Q: What does GGA-PBEsol give for the (010) surface plane of PdCdO3 (Cc, no. 9) (14.2 Å film)?
A: The mean nearest-neighbour (NN) spacing is 1.959 Å, the height difference between the highest and lowest nuclei in the film is 12.33 Å and the minimum distance between any two atoms is 1.872 Å.

Q: What does MACE-MPA-0 (machine-learned potential) give for NiAg2Al5 (Pmm2)?
A: The bulk modulus B0 is 93 GPa.

Task: estimate the PET-OMat-S (machine-learned potential) result for Mn2STe (R3m, no. 160).
Answer: E_form -0.25 eV atom⁻¹

Task: estimate the r2SCAN meta-GGA result for the (11-20) surface plane of wurtzite HgSe (4.4 Å film).
Answer: E_vac − E_CBM 4.01 eV

Q: What does r2SCAN meta-GGA give for the (10-10) surface plane of hexagonal close-packed Ir (9.4 Å film)?
A: The mean nearest-neighbour (NN) spacing is 2.664 Å, the height difference between the highest and lowest nuclei in the film is 7.587 Å and the minimum distance between any two atoms is 2.645 Å.

Q: What does GGA-PBEsol give for WGeSi (I4mm)?
A: The bulk modulus B0 is 212 GPa.

Task: estimate the r2SCAN+SOC result for a neutral vacant tellurium site (next to 3 Ge) in GeSc2Se2Te2 (R3m, no. 160) (28-atom cell).
Answer: density of states within about 0.4 eV of the Fermi energy 0.270 states/eV per atom

Task: estimate the GGA-PBE result for In2PAs (I-42d) (remark: doubtful).
Answer: C44 34.32 GPa, ν_VRH 0.289, HV (empirical estimate) 3.973 GPa, polycrystalline longitudinal elastic wave velocity vl 4.221 km s⁻¹, transverse elastic wave velocity in the polycrystal 2.299 km s⁻¹ and Debye temperature (elastic) 251.5 K

Task: estimate the WC result for bcc Fe.
Answer: total magnetic moment per atom 2.10 Bohr magnetons per atom
When Fe (Im-3m) is measured, the saturation moment per atom is 2.2 μB (bcc, 0 K).

Task: estimate the PBE+D3(BJ) result for the (110) surface of CsKS (F-43m) (5.5 Å film).
Answer: VBM depth below vacuum 3.04 eV

Q: What does MS2 give for a sheet of GaS (R3m) (4 layers)?
A: The calculated direct band gap is 2.320 eV.
Experiment gives bulk GaS (hexagonal, P63/mmc) a smallest direct gap of 3.05 eV.

Q: What does revPBE give for a (110) slab of BP (about 8 Å thick)?
A: The VBM depth below vacuum is 5.64 eV.

Task: estimate the r2SCAN meta-GGA result for a germanium substitutional on nitrogen in Th3P4-type Hf3N4 (1 in 16).
Answer: a-axis lattice constant 6.801 Å, average bond length at the dopant site (9 nearest neighbors) 2.549 Å and change in average atomic volume 5.215 %

Task: estimate the DFT-LDA result for a neutral oxygen interstitial defect in HfSnSSe3 (P3m1, no. 156) (24-atom cell).
Answer: calculated energy of the lowest unoccupied state relative to the highest occupied state 0.079 eV

Q: What does MS2 give for BiSbBr6 (C2, no. 5)?
A: The electron effective mass is 0.66 m_0.

Q: What does HSE06@PBE give for the (11-20) surface plane of Zn4S3Se (P3m1, no. 156) (5.7 Å film)?
A: The calculated band-gap energy is 3.84 eV.